Simulation summary

Calculations on the AlCu2Ba(10-10) surface (P6_3/mmc) (3.7 Å thick layer) with optPBE-vdW (remark: doubtful) yield a work function Φ of 3.74 eV.
Calculations on the SnHf8(1 0 0) surface (I4/mmm) (18.9 Å thick layer) with vdW-DF-C09 yield a work function Φ of 3.09 eV.
Calculations on the Sc2TeSe(11-20) surface (P6_3/mmc) (9.7 Å thick layer) with SCAN+rVV10 yield a work function Φ of 3.26 eV.
Calculations on the AuY2Si2(1 0 0) surface (P4/mbm) (10.2 Å thick layer) with r2SCAN+rVV10 yield a work function Φ of 3.12 eV.
With TM, we obtain for the ZnCrTi2(1 1 0) surface (P4/mmm) (10.8 Å thick layer) a work function Φ of 4.52 eV.
With DFT (r2SCAN), we obtain for the Co6Ti5Sc(0 0 1) surface (Immm) (18.9 Å thick layer) (remark: doubtful) a work function Φ of 4.27 eV.
With rev-vdW-DF2, we obtain for the CuSr2(1 0 1) surface (I4/mcm) (5.1 Å thick layer) a work function Φ of 2.50 eV.
Calculations on the Fe5Cr2(0 0 1) surface (I4/mmm) (9.6 Å thick layer) with DFT-PBEsol yield a work function Φ of 4.14 eV.
With optB86b-vdW, we obtain for the MnScGe(0 0 1) surface (P4/nmm) (6.7 Å thick layer) a work function Φ of 3.32 eV.
With DFT (r2SCAN), we obtain for a film with its surfaces parallel to the (110) planes of GaIrRuCr (thickness ~10 Å, V replacing the outermost Cr atoms) a work function Φ of 4.90 eV.
With hybrid DFT (HSE06), we obtain for the TiHf5N5(1 0 0) surface (C2/m) (9.4 Å thick layer) a work function Φ of 3.30 eV.
Calculations on the ZrHf3N3(11-20) surface (R3m) (6.4 Å thick layer) with hybrid DFT (HSE06) yield a work function Φ of 3.45 eV.
Calculations on a film with its surfaces parallel to the (001) planes of PdTiP (~11 Å thick, indexed on the ordered crystal's axes) with DFT-PBEsol yield a work function Φ of 3.92 eV.
With hybrid DFT (HSE06), we obtain for the Al6NiFe5(0 1 0) surface (Cmmm) (6.0 Å thick layer) (remark: doubtful) a work function Φ of 4.67 eV.
Calculations on the Ru2MoZr3Si3(0 1 0) surface (Amm2) (11.8 Å thick layer) with DFT (r2SCAN) yield a work function Φ of 3.93 eV.
With DFT-PBEsol, we obtain for the (100) surface of PdCu3 (I4/mmm) (3.7 Å film) (remark: doubtful: the k-mesh, or the interpolation on it, may be too coarse) a work function Φ of 5.03 eV.